Calculations on YCuOTe (space group #129) with DFT-PBEsol yield an elastic tensor component C33 of 106.5 GPa, an elastic tensor component C44 of 23.75 GPa, an isotropic Poisson ratio (VRH) of 0.317, a longitudinal wave velocity of the polycrystalline aggregate of 4.365 km/s, a S-wave velocity of the polycrystalline material of 2.258 km/s and a θD from elastic constants of 287.1 K.
With rVV10, we obtain for Ga4BiSb3 (space group #107) an elastic tensor component C33 of 26.29 GPa, an elastic tensor component C44 of 12.27 GPa, an isotropic Poisson ratio (VRH) of 0.372, a longitudinal wave velocity of the polycrystalline aggregate of 2.555 km/s, a S-wave velocity of the polycrystalline material of 1.155 km/s and a θD from elastic constants of 128.7 K.
Calculations on SrLi6F8 (space group R-3) with DFT-PBEsol yield an elastic tensor component C33 of 85.83 GPa, an elastic tensor component C44 of 25.07 GPa, an isotropic Poisson ratio (VRH) of 0.307, a longitudinal wave velocity of the polycrystalline aggregate of 5.575 km/s, a S-wave velocity of the polycrystalline material of 2.945 km/s and a θD from elastic constants of 446.9 K.
With DFT-HSE06, we obtain for TaW6 (space group #166) an elastic tensor component C33 of 500.5 GPa, an elastic tensor component C44 of 172.0 GPa, an isotropic Poisson ratio (VRH) of 0.285, a longitudinal wave velocity of the polycrystalline aggregate of 5.244 km/s, a S-wave velocity of the polycrystalline material of 2.875 km/s and a θD from elastic constants of 378.1 K.
With DFT (LDA), we obtain for HgAt2 (space group P42/nmc) an elastic tensor component C33 of 20.21 GPa, an elastic tensor component C44 of 9.29 GPa and an isotropic Poisson ratio (VRH) of 0.341.
With DFT-PBEsol, we obtain for PdAu2Sn4 (space group R-3m) an elastic tensor component C33 of 131.6 GPa, an elastic tensor component C44 of 18.39 GPa, an isotropic Poisson ratio (VRH) of 0.397, a longitudinal wave velocity of the polycrystalline aggregate of 3.360 km/s, a S-wave velocity of the polycrystalline material of 1.388 km/s and a θD from elastic constants of 165.4 K.
Calculations on CaTiPt2Sn (space group #119) with DFT-PBEsol yield an elastic tensor component C33 of 203.3 GPa, an elastic tensor component C44 of 24.78 GPa, an isotropic Poisson ratio (VRH) of 0.392, a longitudinal wave velocity of the polycrystalline aggregate of 3.997 km/s, a S-wave velocity of the polycrystalline material of 1.686 km/s and a θD from elastic constants of 208.1 K.
With DFT-PBEsol, we obtain for VZrCN (space group #129) an elastic tensor component C33 of 403.8 GPa, an elastic tensor component C44 of 130.3 GPa, an isotropic Poisson ratio (VRH) of 0.246, a longitudinal wave velocity of the polycrystalline aggregate of 8.512 km/s, a S-wave velocity of the polycrystalline material of 4.941 km/s and a θD from elastic constants of 743.8 K.
Calculations on Na2Zn2PAs (space group #187) with DFT-PBEsol yield an elastic tensor component C33 of 35.44 GPa, an elastic tensor component C44 of 15.57 GPa, an isotropic Poisson ratio (VRH) of 0.230, a longitudinal wave velocity of the polycrystalline aggregate of 4.517 km/s, a S-wave velocity of the polycrystalline material of 2.676 km/s and a θD from elastic constants of 322.0 K.
Calculations on Sn3NbS2Se3 (space group #156) with rVV10 yield an elastic tensor component C33 of 37.26 GPa, an elastic tensor component C44 of 7.04 GPa and an isotropic Poisson ratio (VRH) of 0.329.
Calculations on RuNiCu4 (space group P4/mmm) with DFT-HSE06 yield an elastic tensor component C33 of 207.6 GPa, an elastic tensor component C44 of 90.32 GPa, an isotropic Poisson ratio (VRH) of 0.349, a longitudinal wave velocity of the polycrystalline aggregate of 5.091 km/s, a S-wave velocity of the polycrystalline material of 2.453 km/s and a θD from elastic constants of 359.5 K.
With DFT-PBEsol, we obtain for Rh2NiZn4 (space group #139) an elastic tensor component C33 of 233.6 GPa, an elastic tensor component C44 of 105.1 GPa, an isotropic Poisson ratio (VRH) of 0.302, a longitudinal wave velocity of the polycrystalline aggregate of 5.335 km/s, a S-wave velocity of the polycrystalline material of 2.841 km/s and a θD from elastic constants of 392.2 K.
Calculations on Al3BN2P2 (space group #115) with DFT-PBEsol yield an elastic tensor component C33 of 210.9 GPa, an elastic tensor component C44 of 121.7 GPa, an isotropic Poisson ratio (VRH) of 0.246, a HV (empirical estimate) of 13.99 GPa, a longitudinal wave velocity of the polycrystalline aggregate of 9.675 km/s and a S-wave velocity of the polycrystalline material of 5.616 km/s.
With DFT-PBEsol, we obtain for Sn2Si3C4Ge (space group #156) an elastic tensor component C33 of 324.7 GPa, an elastic tensor component C44 of 69.24 GPa, an isotropic Poisson ratio (VRH) of 0.260, a HV (empirical estimate) of 11.76 GPa, a longitudinal wave velocity of the polycrystalline aggregate of 6.854 km/s and a S-wave velocity of the polycrystalline material of 3.905 km/s.
With DFT-PBEsol, we obtain for MgHgSi2Sb4 (space group #82) an elastic tensor component C33 of 63.35 GPa, an elastic tensor component C44 of 28.63 GPa, an isotropic Poisson ratio (VRH) of 0.311, a longitudinal wave velocity of the polycrystalline aggregate of 3.823 km/s, a S-wave velocity of the polycrystalline material of 2.002 km/s and a θD from elastic constants of 214.8 K.
Calculations on HfZr3Ag2 (space group #99) with DFT-PBEsol yield an elastic tensor component C33 of 145.6 GPa, an elastic tensor component C44 of 71.38 GPa, an isotropic Poisson ratio (VRH) of 0.328, a longitudinal wave velocity of the polycrystalline aggregate of 4.399 km/s, a S-wave velocity of the polycrystalline material of 2.224 km/s and a θD from elastic constants of 271.6 K.
With DFT-HSE06, we obtain for HfNiAs (space group #194) an elastic tensor component C33 of 221.2 GPa, an elastic tensor component C44 of 91.07 GPa, an isotropic Poisson ratio (VRH) of 0.298, a longitudinal wave velocity of the polycrystalline aggregate of 5.015 km/s, a S-wave velocity of the polycrystalline material of 2.688 km/s and a θD from elastic constants of 358.1 K.
In experiments on Bi2O2Se (I4/mmm), the Poisson's ratio is 0.36, the longitudinal speed of sound is 3541 m/s and the transverse speed of sound is 1637 m/s. With DFT-PBEsol, we obtain for Bi2O2Se (space group I4/mmm) an elastic tensor component C33 of 126.6 GPa, an elastic tensor component C44 of 18.58 GPa, an isotropic Poisson ratio (VRH) of 0.326, a longitudinal wave velocity of the polycrystalline aggregate of 3.724 km/s, a S-wave velocity of the polycrystalline material of 1.891 km/s and a θD from elastic constants of 239.7 K.
Calculations on La2MgZnN (space group #123) with DFT-PBEsol yield an elastic tensor component C33 of 109.0 GPa, an elastic tensor component C44 of 48.01 GPa, a highest phonon frequency at q = 0 for the cell used in the calculation of 530.5 1/cm, an isotropic Poisson ratio (VRH) of 0.251, a longitudinal wave velocity of the polycrystalline aggregate of 4.721 km/s and a S-wave velocity of the polycrystalline material of 2.723 km/s.
Calculations on HgInPSe (space group #160) with DFT-r2SCAN yield an elastic tensor component C33 of 112.8 GPa, an elastic tensor component C44 of 20.06 GPa, an isotropic Poisson ratio (VRH) of 0.323, a longitudinal wave velocity of the polycrystalline aggregate of 3.732 km/s, a S-wave velocity of the polycrystalline material of 1.908 km/s and a θD from elastic constants of 211.0 K.
With DFT-PBEsol, we obtain for Ga3BN2P2 (space group #115) an elastic tensor component C33 of 227.0 GPa, an elastic tensor component C44 of 118.6 GPa, an isotropic Poisson ratio (VRH) of 0.240, a HV (empirical estimate) of 13.88 GPa, a longitudinal wave velocity of the polycrystalline aggregate of 7.460 km/s and a S-wave velocity of the polycrystalline material of 4.366 km/s.
Calculations on La4SnP (space group #123) with DFT-PBEsol yield an elastic tensor component C33 of 77.42 GPa, an elastic tensor component C44 of 12.30 GPa, a free-carrier plasma energy averaged over all directions of 2.855 eV, a bare in-plane plasma frequency ωp,ab of 2.943 eV, a c-axis Drude plasma frequency of 2.668 eV and a direction-averaged ρλ of 20.87 10⁻¹⁶ Ω m².
Calculations on Cs3Ag2Cl (space group P4/mmm) with rev-vdW-DF2 yield an elastic tensor component C33 of 24.21 GPa, an elastic tensor component C44 of 8.23 GPa, an isotropic Poisson ratio (VRH) of 0.220, a longitudinal wave velocity of the polycrystalline aggregate of 2.241 km/s, a S-wave velocity of the polycrystalline material of 1.343 km/s and a θD from elastic constants of 128.2 K.
Calculations on Pt2S2SeTe (space group #156) with rev-vdW-DF2 yield an elastic tensor component C33 of 30.88 GPa, an elastic tensor component C44 of 21.83 GPa and an isotropic Poisson ratio (VRH) of 0.252.